Computed values

Q: What does rev-vdW-DF2 give for B in a subsurface interstitial site of stepped Ir(211) (1.4 B nm⁻², minimum-energy subsurface site no deeper than 2.15 Å)?
A: The Δz of B from the topmost clean-surface atoms (positive outward) is -2.20 Å, the d_min(B–Ir) is 1.99 Å and the net Bader charge of B is 0.59 e.